r2SCAN meta-GGA gives Ta$_{14}$CsSi$_{14}$N$_{35}$ (space group P3, trigonal) a mass density of 7.05 g/cm3, an E$_{hull}$ (compound itself excluded from the hull) of 119 meV/atom, an atomization energy per atom of 6.57 eV atom⁻¹ and a DOS at the Fermi level of 0.13 per eV per atom. r2SCAN meta-GGA predicts that ZrPtCe$_{6}$O$_{15}$ (space group Fmmm, orthorhombic) has a mass density of 7.54 g/cm3, an E$_{hull}$ (compound itself excluded from the hull) of 44 meV/atom and an atomization energy per atom of 6.78 eV atom⁻¹. r2SCAN meta-GGA predicts that MnSi$_{2}$ (space group Cmce, orthorhombic) has a mass density of 4.73 g/cm3, an E$_{hull}$ (compound itself excluded from the hull) of 19 meV/atom, an atomization energy per atom of 4.40 eV atom⁻¹ and a DOS at the Fermi level of 0.09 per eV per atom. As measured, MnSi2 (phase not stated) has a density of 5.24 g/cm³ (286 K). r2SCAN meta-GGA predicts that MoTaS$_{4}$ (space group Pmma, orthorhombic) has a mass density of 5.71 g/cm3, an E$_{hull}$ (compound itself excluded from the hull) of 11 meV/atom and an atomization energy per atom of 5.31 eV atom⁻¹. PBE0 gives Al$_{24}$Ge$_{5}$TcO$_{48}$ (space group P2/m, monoclinic) a mass density of 4.02 g/cm3 and an E$_{hull}$ (compound itself excluded from the hull) of 17 meV/atom. r2SCAN meta-GGA gives Ta$_{3}$SiC$_{2}$ (space group P6$_{3}$/mmc, hexagonal) a mass density of 12.87 g/cm3, an E$_{hull}$ (compound itself excluded from the hull) of 77 meV/atom, an atomization energy per atom of 7.87 eV atom⁻¹ and a DOS at the Fermi level of 0.47 per eV per atom. r2SCAN meta-GGA predicts that WBaS$_{4}$ (space group Pnma, orthorhombic) has a mass density of 4.37 g/cm3, an E$_{hull}$ (compound itself excluded from the hull) of 37 meV/atom and an atomization energy per atom of 4.89 eV atom⁻¹. r2SCAN+rVV10 predicts that Ba$_{4}$NaB$_{3}$N$_{6}$ (space group Im$\bar{3}$m, cubic) has a mass density of 4.68 g/cm3, an E$_{hull}$ (compound itself excluded from the hull) of -44 meV/atom and an atomization energy per atom of 5.35 eV atom⁻¹. When it is measured, the density is 4.61 g/cm³ (cubic, calculated from X-ray cell). r2SCAN+rVV10 gives SiO2 (space group P2/c) a mass density of 2.30 g/cm3, an E$_{hull}$ (compound itself excluded from the hull) of 26 meV/atom and an atomization energy per atom of 6.53 eV atom⁻¹. In the lab, SiO2 (hexagonal) shows a density of 2650 kg/m³ (298 K). In the lab, SiO2 (α) shows a cohesive energy of 1851 kJ/mol (0 K, from formation enthalpies). r2SCAN+rVV10 predicts that Be$_{3}$HgTe$_{4}$ (space group P$\bar{4}$m2, tetragonal) has a mass density of 6.08 g/cm3, an E$_{hull}$ (compound itself excluded from the hull) of 41 meV/atom and an atomization energy per atom of 3.15 eV atom⁻¹. r2SCAN meta-GGA predicts that GaZn$_{2}$SbN$_{4}$ (space group Pmn2$_{1}$, orthorhombic) has a mass density of 6.30 g/cm3, an E$_{hull}$ (compound itself excluded from the hull) of 38 meV/atom and an atomization energy per atom of 3.57 eV atom⁻¹. r2SCAN meta-GGA gives BaCeO$_{4}$ (space group P4$_{2}$/mmc, tetragonal) a mass density of 6.11 g/cm3, an E$_{hull}$ (compound itself excluded from the hull) of 54 meV/atom and an atomization energy per atom of 5.74 eV atom⁻¹. r2SCAN meta-GGA predicts that Al$_{7}$Mn$_{3}$Sc$_{3}$Si$_{5}$ (space group P6$_{3}$/mmc, hexagonal) has a mass density of 3.95 g/cm3, an E$_{hull}$ (compound itself excluded from the hull) of 9 meV/atom, an atomization energy per atom of 4.37 eV atom⁻¹ and a DOS at the Fermi level of 0.14 per eV per atom. r2SCAN meta-GGA predicts that Sr6CaAl4O12Te (space group P4/mmm) has a mass density of 4.91 g/cm3, an E$_{hull}$ (compound itself excluded from the hull) of 48 meV/atom and an atomization energy per atom of 5.74 eV atom⁻¹. r2SCAN meta-GGA gives Ti$_{15}$CuC$_{6}$N$_{10}$ (space group Im$\bar{3}$m, cubic) (without spin polarization) a mass density of 5.30 g/cm3, an atomization energy per atom of 6.69 eV atom⁻¹ and a DOS at the Fermi level of 0.319 per eV per atom. r2SCAN+rVV10 predicts that ScVO4 (space group C2/m) has a mass density of 3.37 g/cm3, an E$_{hull}$ (compound itself excluded from the hull) of 34 meV/atom and an atomization energy per atom of 6.56 eV atom⁻¹. In the lab, ScVO4 (I41/amd) shows a density of 3600 kg/m³. r2SCAN meta-GGA gives BaGe$_{4}$O$_{9}$ (space group Pca2$_{1}$, orthorhombic) a mass density of 5.07 g/cm3, an E$_{hull}$ (compound itself excluded from the hull) of 10 meV/atom and an atomization energy per atom of 5.17 eV atom⁻¹. When BaGe4O9 (hexagonal) is measured, the density is 5.09 g/cm³. r2SCAN meta-GGA gives Y3Sc2Ga3O12 (space group P31m) a mass density of 5.16 g/cm3, an E$_{hull}$ (compound itself excluded from the hull) of 70 meV/atom and an atomization energy per atom of 6.34 eV atom⁻¹. When Y3Sc2Ga3O12 (garnet, Ia-3d) is measured, the density is 5.2 g/cm³ (single crystal, undoped). r2SCAN meta-GGA predicts that VTi$_{2}$CN$_{2}$ (space group I4/mmm, tetragonal) has a mass density of 5.51 g/cm3, an E$_{hull}$ (compound itself excluded from the hull) of 31 meV/atom, an atomization energy per atom of 6.67 eV atom⁻¹ and a DOS at the Fermi level of 0.32 per eV per atom. r2SCAN meta-GGA gives kesterite Cu2ZnSnSe4 (space group I-4) a mass density of 5.63 g/cm3, an E$_{hull}$ (compound itself excluded from the hull) of 6 meV/atom and an atomization energy per atom of 3.30 eV atom⁻¹. In the lab, it shows a density of 5.689 g/cm³ (tetragonal). r2SCAN meta-GGA gives FeLuO$_{3}$ orthoferrite a mass density of 8.48 g/cm3, an E$_{hull}$ (compound itself excluded from the hull) of -6 meV/atom and an atomization energy per atom of 6.25 eV atom⁻¹. As measured, FeLuO3 (Pnma) has a density of 8.46 g/cm³ (single crystal, X-ray density, X-ray diffraction). r2SCAN meta-GGA gives Al$_{5}$Ni$_{8}$Mn$_{7}$ (space group R3m, rhombohedral) a mass density of 6.66 g/cm3, an E$_{hull}$ (compound itself excluded from the hull) of 23 meV/atom, an atomization energy per atom of 4.31 eV atom⁻¹ and a DOS at the Fermi level of 0.64 per eV per atom. r2SCAN meta-GGA gives Mg2Ru (space group P-62m) a mass density of 5.10 g/cm3, an atomization energy per atom of 3.13 eV atom⁻¹ and a DOS at the Fermi level of 0.619 per eV per atom. r2SCAN meta-GGA predicts that Mo$_{3}$InCuO$_{8}$ (space group P6$_{3}$mc, hexagonal) has a mass density of 6.61 g/cm3, an E$_{hull}$ (compound itself excluded from the hull) of 56 meV/atom and an atomization energy per atom of 5.36 eV atom⁻¹.